Crystal & Symmetry & System & Theory & Result \\
\hline
Co2 Cu1 & No. 12 & (100)-oriented surface, 9.0 Å film & DFT (PBE) & surface energy per unit area 1.95 J m-2 \\
Ti & No. 65 & substitutional scandium dopant (14-fold site), under +3% of biaxial strain in the (10-10) plane, 1 in 36 & PET-MAD-S 1.6 (machine-learned potential) & substitution energy E$_{sub}$ 0.16 eV \\